Calculated properties

crystal	space group	functional	remark	ΔHf [eV atom⁻¹]
BiSb3Se3	R-3m	optB88-vdW	doubtful: it includes the strain energy of another functional's geometry	-0.2
HT-TiPtGe	-	rVV10	doubtful: it includes the strain energy of another functional's geometry	-0.7